Computed values

| Crystal | Space group | System | Theory | Lattice constant a [Å] | Lattice constant c [Å] | Mean distance from the doped site to its 8 nearest neighbours [Å] | Change in volume per atom [%] |
|---|---|---|---|---|---|---|---|
| Sc4TiAl3 | P4/mmm | Lu substituting for Sc, 1 in 16 | r2SCAN | 4.828 | 6.853 | 2.998 | 0.609 |